According to DFT-PBEsol, S substituting for C in Ti4InAlC2 (P-6m2) (1 in 8) has a lattice constant a of 3.106 angstrom, a lattice parameter c of 13.81 angstrom, an average distance from the impurity site to the 6 nearest atoms of 2.260 angstrom and a ΔV/V (per-atom volumes) of 2.056 %.